{"formula": "orthorhombic Ti4ZrN6", "sg": "Cmcm, orthorhombic", "xc": "HSE06", "theoretical band gap [eV]": 0.0}
{"formula": "monoclinic V3NaO8", "sg": "P21/m, monoclinic", "xc": "HSE06", "theoretical band gap [eV]": 3.0}